Compound & Case & Theory & Ga-Sb Wiberg bond order (bond to the leaving group) & Intrinsic atomic orbital charge on the central Ga [e] & Intrinsic atomic orbital charge on the leaving Sb [e] \\
\hline
first intermediate in the aqueous oxidation of the Ga-Sb bond of Ga(OH)$_{2}$(H$_{2}$O)-SbH$_{2}$ (a cluster model of GaSb) by Br$_{2}$ & 3 further explicit waters, etchant at 1 mol/L, multistep oxidation; at this point: with the bond whole and no new group other than water on the metal after the oxidant has split & ωB97M-V/SMD//B3LYP-D4 & 0.59 & 1.21 & 0.83 \\